Simulation summary

| formula | space group | case | method | result |
|---|---|---|---|---|
| orthorhombic ZnGa2GeN4 | #31 | temperature: 300 | r²SCAN | lattice thermal conductivity in its best direction at 300 K by the Boltzmann equation in r2SCAN 95.20 W/(m K); mean lattice thermal conductivity with one isotope of each element at 300 K by the Boltzmann equation in r2SCAN 99.44 W/(m K); share of the heat-carrying phonons' scattering that is by four-phonon collisions at 300 K by the Boltzmann equation in r2SCAN 3.5 %; free path beyond which half of the heat is carried at 300 K by the Boltzmann equation in r2SCAN 580.9 nm; lattice thermal conductivity along a at 300 K by the Boltzmann equation in r2SCAN 89.01 W/(m K); lattice thermal conductivity along b at 300 K by the Boltzmann equation in r2SCAN 88.91 W/(m K) |
| Cu2BeGeTe4 | I-4 | - | HSE | lattice thermal conductivity along a at 300 K by the Boltzmann equation in HSE06 9.81 W/(m K); lattice thermal conductivity along b at 300 K by the Boltzmann equation in HSE06 9.81 W/(m K); lattice thermal conductivity along c at 300 K by the Boltzmann equation in HSE06 9.90 W/(m K); free path beyond which half of the heat is carried at 300 K by the Boltzmann equation in HSE06 152.2 nm; mean lattice thermal conductivity with one isotope of each element at 300 K by the Boltzmann equation in HSE06 10.08 W/(m K); share of the heat-carrying phonons' scattering that is by four-phonon collisions at 300 K by the Boltzmann equation in HSE06 13.1 % |
| orthorhombic MgGaON | #29 | - | r²SCAN | density 4.39 g/cm³; energy above competing phases 131 meV/atom; cohesive energy 4.73 eV/atom |
| Ga2GeSe | P-4m2 | - | r²SCAN+rVV10 | calculated band gap 0.5 eV |